Computed values

the reaction 2 Ru(C6H6)(chd)(g) + 3 SiH4(g) → Ru2Si3(s) + 2 C6H6(g) + 6 C2H2(g) + 8 H2(g), chd: 1,3-cyclohexadiene by ωB97M(2) with measured sublimation enthalpies and rev-vdW-DF2's formation energy of the solid (remark: the same calculation in ωB97M-V missed its lab check) → reaction enthalpy at 298 K 8.34 eV
amorphous In-Ga-Zn oxide (In:Ga:Zn = 3:1:2), O atom (neighbours In at 2.04 Å (which has 6 O), In at 2.08 Å (6 O), In at 2.19 Å (6 O)), defect-free, quenched sample 7 by HSE06 ΔSCF on r²SCAN geometries (remark: not checked against measurements; a learned potential made the glass) → ΔE_B(O 1s) with respect to the pristine-film O average -0.39 eV
one Ta atom on free-standing monolayer 1T-HfS2 with one S vacancy in the upper face by r²SCAN+rVV10 (remark: not checked against measurements) → activation energy for passing through the sheet from above, starting from the landing site 2.35 eV, penetration barrier from below, relative to the landing site 2.79 eV
YAG (YAG), Ge replacing Al, substitutional on Wyckoff letter d (multiplicity 24), surrounded by 4 oxygen atoms averaging 1.77 Å away by DD-RSH-CAM → shortest Ge–O separation, defect charge +1 1.75 angstrom, distance of the Ge atom from the lattice site, charge +1 0.00 angstrom, shortest Ge–O separation, defect charge -1 1.91 angstrom, distance of the Ge atom from the lattice site, charge -1 0.28 angstrom
otherwise H-covered 4H-SiC(000-1) with bilayer steps, reaction SiHCl3(g) → SiHCl2* + Cl* (dissociative adsorption; SiHCl2 goes to the C atom and Cl to the Si atom) at an atom of a step's edge and a top atom bonded to it (bare Si and bare C), 2.62 nm² cell by ωB97M-V//r²SCAN+rVV10 (remark: r2SCAN+rVV10 missed its lab check on barriers) → forward reaction barrier from the adsorbed state 0.00 eV, E_TS − E(separated reactants) -0.60 eV, reverse activation barrier E_a(rev) 3.01 eV, energetic span δE, max(E_j − E_i) with state j after state i 0.00 eV
SiHCl₃ adsorbed on single-layer MoS₂ without a substrate, associative (non-dissociative) adsorption at 0.72 nm⁻² by r²SCAN+rVV10 → net Bader charge of the adsorbate 0.00 e, adsorption-induced vacuum level shift -0.24 eV
single Rh atom on free-standing monolayer 1H-WS₂ with a single W vacancy, saddle-point geometry for through-sheet diffusion by r²SCAN+rVV10 → perpendicular distance from the mid-plane of the sheet 2.03 angstrom, Bader charge of Rh 0.39 e, Hirshfeld spin moment of Rh 0.66 μB, net spin moment 1 μB, shortest Rh–S distance d_min 2.18 angstrom, deformation energy of the sheet 0.62 eV
reaction AlH(iPr-amd)* → Al(iPr-amd)* + H* on Co(0001), iPr-amd: N,N'-diisopropylacetamidinate by rev-vdW-DF2 (remark: this method puts whole depositions too far uphill) → surface reaction energy ΔE, each adsorbate in its own cell -1.29 eV
Sc(C2H5)Cp2 adsorbed on Al/Sc-terminated Al3Sc(111) by rev-vdW-DF2 (remark: this method missed its lab check; some starts fell apart, so it may be short-lived) → formation energy with Sc(s), CH₄(g) and H₂(g) as reference states 9.42 eV
unsupported 8-cation-layer HfO₂ (112) slab cleaved from the tetragonal P42/nmc phase, reference cell for hkl: 3.6 × 3.6 × 5.2 Å, adsorbate loading per face: 1 HCl per 36 Å² by one-shot HSE06 on r²SCAN+rVV10 orbitals and geometries (remark: not checked against measurements; it may have no barrier to the lower form; sensitive to the arrangement of H; only metastable) → ionisation energy minus that of the adsorbate-free film (taken from the bulk valence band edge, mean of both sides) 2.60 eV
OH-terminated amorphous Al₂O₃ (7.2 OH nm⁻²), reaction O-H* + Ru(C6H6)(chd) → O-Ru(C6H6)(chd·H)* (Ru(C6H6)(chd) = (benzene)(1,3-cyclohexadiene)ruthenium), 1.11 nm² periodic slab, gas held at 10 Pa by transition-state theory on rev-vdW-DF2//r²SCAN+rVV10 (remark: this method missed its lab check on sticking probabilities; a lower path may exist; includes a surface proton's move; one patch of a glass that a learned potential made; other bonds change too; the slab has a lower form) → k_B T² d ln k/dT for the reaction from the adsorbed state at 250 °C 0.90 eV, log10 k_fwd (k_fwd in s⁻¹, adsorbed reactant) at 250 °C 2.5, base-10 logarithm of the per-site forward rate in s⁻¹ at 250 °C, assuming no reverse reaction -4.2
HfSiO4 (space group I41/amd), interstitial H, net spin 1 μB at charge 0 and 0 μB at charge -1 by HISS (remark: one charge is never the lowest (negative U); this method missed its lab check) → transition level ε(0/-) measured from the VBM 4.11 eV, transition level ε(0/-) measured down from the CBM 4.10 eV
OH-terminated amorphous SiO₂ (4.1 OH nm⁻²), bis(cyclopentadienyl)ruthenium adsorbed on a full inhibitor layer of (dimethylamino)trimethylsilane (bound by SiMe3(NMe2) + H* → SiC3H9* + C2H7N; 2.8 per nm²), less one molecule per cell,, 1.45 nm² supercell by transition-state theory on ωB97M-V//r²SCAN+rVV10 (remark: not checked against measurements; one patch of a glass that a learned potential made; the slab has a lower form; with estimated vibrations) → Arrhenius activation energy E_a,des for desorption of the intact molecule, T = 250 °C 0.66 eV, log10 of the molecular desorption rate constant in s⁻¹ at 150 °C 8.4, log10 of the molecular desorption rate constant in s⁻¹ at 250 °C 9.9, log10 of the molecular desorption rate constant in s⁻¹ at 350 °C 10.9
Re on Hf's site in free-standing monolayer 1T-HfS2 by r²SCAN+rVV10 → stable charge state at midgap Fermi level 0.00 e
gaseous CH3CF2CH3, name: 2,2-difluoropropane by binary-encounter-Bethe (BEB) theory on Hartree-Fock orbitals with an ωB97M-V threshold (remark: not checked against measurements) → electron energy at which the ionization cross section peaks 96 eV
gaseous NbCl3 by PBE0-D3(BJ) → electric dipole moment 0.95 D, highest occupied molecular orbital (HOMO) level -6.39 eV, computed ε_LUMO − ε_HOMO 2.85 eV, ZPE 8.4 kJ/mol, S°(298 K) 355 J/(mol K)